cubic Cu in Fm-3m, atomic phosphorus adsorbed on the (100) surface, unreconstructed vicinal (9 -1 1) surface, steps along [011], terrace width 11.4 Å, one P per 7.6 Å of step length, P at a mid-terrace site coordinated to 4 terrace Cu | DFT (PBEsol) | height above the unrelaxed terrace: 1.29 Å | shortest P-Cu distance: 2.23 Å